DFT results

Formula	Symmetry	Method	Remark	ΔH$_{f}$ [eV atom⁻¹]
LiLu$_{2}$O$_{3}$H	#71	PBEsol	-	-2.60
CdHg3Tl4Cl4	I-42m	PET-OMat-S (machine-learned potential)	-	-0.73
B$_{4}$PAs$_{2}$Sb	#25	RPA@r2SCAN	-	-0.10
Mn3MoS8	R-3m	TM	doubtful: it includes the strain energy of another functional's geometry	-0.63